DFT results

Sc3Ir3Ge2Si [P31m] | optB88-vdW | average DOS within approximately ±0.4 eV of the Fermi level: 0.341 states/eV per atom
ordered SnS<sub>1.5</sub>Se<sub>0.5</sub> [#5], Te-for-S substitution (site 2 of 2), sublattice concentration 1/18 | evGW0@r²SCAN | calculated largest gap near E<sub>F</sub>: 2.956 eV | calculated E<sub>gap</sub> (HOMO-LUMO): 2.956 eV
Mg-Zr-Ni compound MgZrNi<sub>2</sub> [#38], (010) facet, t<sub>film</sub> = 8.4 Å | LDA (remark: doubtful: it includes the strain energy of another functional's geometry) | γ<sub>surf</sub>: 1.88 J/m^2
niobium boride Nb<sub>3</sub>B<sub>2</sub> [#127], Mn-for-Nb substitution (12-fold site), 2.78% Mn-doped | SOGGA | average DOS within approximately ±0.4 eV of the Fermi level: 0.322 states/eV per atom
SnMoS2Se2 [P1], Cl substituting for S (site 1 of 4), 1 in 12 | rVV10 | average DOS within approximately ±0.4 eV of the Fermi level: 0.412 states/eV per atom
Zn2CdHgTe4 [I-42m] | SevenNet-0+D3(BJ) (machine-learned potential) | isotropic shear modulus μ (Hill approximation): 11.03 GPa | modulus of elasticity (Hill average): 30.61 GPa | c<sub>11</sub>: 53.54 GPa | c<sub>12</sub>: 41.19 GPa | c<sub>13</sub>: 41.46 GPa | c<sub>33</sub>: 54.51 GPa
ordered Hg<sub>0.5</sub>Zn<sub>0.5</sub>O(110) slab [#122], t<sub>film</sub> = 8.8 Å | vdW-DF3-opt1 | calculated electronic band gap: 1.13 eV
LaCuO3 [R-3c], Al substituting for Cu, 1 in 8 | PBEsol | average DOS within approximately ±0.4 eV of the Fermi level: 0.281 states/eV per atom
MoAlSb [I4mm], (100) surface, 5.2 Å film | PBEsol | work function: 4.43 eV
Sc-Ag-Sn compound ScAgSn [#186], (10-10) facet, t<sub>film</sub> = 3.9 Å | HSE06 (remark: doubtful: it includes the strain energy of another functional's geometry) | γ<sub>surf</sub>: 1.20 J/m^2
ScFe4As2 [P42/mnm], (100) surface, 3.5 Å film | r2SCAN | calculated electronic band gap: 0.00 eV
titanium arsenide Ti<sub>2</sub>As [#62] | r2SCAN | lattice constant a: 6.620 angstrom | b-axis lattice constant: 3.520 angstrom | unit cell dimension c: 8.204 angstrom
Nb-Ru-Rh-Al compound Nb<sub>4</sub>RuRhAl<sub>6</sub> [#164] | HSE06 | calculated electronic band gap: 0.00 eV
V<sub>2</sub>CS<sub>2</sub> [#164], neutral C vacancy, 35-atom supercell, elemental reference states | r2SCAN (remark: doubtful: it includes the strain energy of another functional's geometry) | energy of formation: 1.59 eV
CrTi2Ge2 [P4/mbm], W substituting for Ti, 1 in 12 | rev-vdW-DF2 (remark: doubtful: it includes the strain energy of another functional's geometry) | energy of substitution: 1.96 eV
Ga2Al2PSb3 [Cm], (010) surface, 8.4 Å film | HSE06 | calculated electronic band gap: 1.37 eV
TiTa<sub>3</sub>C<sub>3</sub>Si [#8] | PET-OMat-S (machine-learned potential) | atomic volume: 13.4 Å³/atom
CsInBr3 [P-1], (010) surface, 15.0 Å film | MS1 | CBM depth below vacuum: 2.80 eV
Bi<sub>2</sub>PbPo<sub>4</sub> [#166], neutral interstitial Bi, 28-atom supercell, elemental reference states | r²SCAN+SOC (remark: doubtful: it includes the strain energy of another functional's geometry) | energy of formation: 1.12 eV
ordered Hg<sub>0.5</sub>Mg<sub>0.5</sub>Te(11-20) slab [#160], t<sub>film</sub> = 6.9 Å | WC (remark: doubtful: it includes the strain energy of another functional's geometry) | γ<sub>surf</sub>: 0.32 J/m^2
Mg<sub>2</sub>SeI<sub>2</sub> [#164] | r²SCAN+D3(BJ) | atomic volume: 28.1 Å³/atom
scandium indium sulfide ScInS<sub>2</sub>, thin film exposing the (11-20) face, thickness ≈ 7 Å, indices referred to the ordered cell, Te substituted for the outermost S | r2SCAN | ionization energy: 4.84 eV
Au8CuGe2 [C2/m] | HSE06 | calculated electronic band gap: 0.00 eV
Ta-Au compound TaAu<sub>5</sub> [#123] | PBEsol | average DOS within approximately ±0.4 eV of the Fermi level: 0.439 states/eV per atom
ordered Sn<sub>0.25</sub>Ge<sub>0.5</sub>Si<sub>0.25</sub>O<sub>2</sub> [#10] | PBEsol | bulk modulus K: 231 GPa
CuH<sub>3</sub>NCl [#199], Br-for-Cl substitution, sublattice concentration 1/8 | LDA (remark: doubtful: it includes the strain energy of another functional's geometry) | energy of substitution: 0.33 eV
Pd-Ag compound Pd<sub>3</sub>Ag<sub>13</sub> [#38], Pt-for-Ag substitution (site 4 of 7), sublattice concentration 1/26 | r2SCAN | average DOS within approximately ±0.4 eV of the Fermi level: 0.259 states/eV per atom
Pd-Au compound Pd<sub>5</sub>Au [#12], (100) facet, t<sub>film</sub> = 9.0 Å | HSE06 | calculated electronic band gap: 0.00 eV
yttrium nickel germanide Y<sub>2</sub>NiGe<sub>3</sub> [#191], Fe-for-Ni substitution, sublattice concentration 1/4 | SCAN+rVV10 (remark: doubtful: it includes the strain energy of another functional's geometry) | energy of substitution: 1.29 eV
Zr-Zn compound Zr<sub>2</sub>Zn<sub>3</sub> [#127], neutral interstitial Zr, 30-site supercell | optB88-vdW | average DOS within approximately ±0.4 eV of the Fermi level: 0.687 states/eV per atom
SiC [P3m1], Be substituting for Si (site 1 of 5), 20% Be | r2SCAN | R(589 nm): 28.42 % | refractive index at 589 nm: 1.376 | k (589 nm): 1.430 | refractive index at 193 nm: 3.300 | k (193 nm): 1.020
SrCuO2 [Cmcm], Rb substituting for Sr, 1 in 8 | BEEF-vdW (remark: doubtful: it includes the strain energy of another functional's geometry) | energy of substitution: 3.41 eV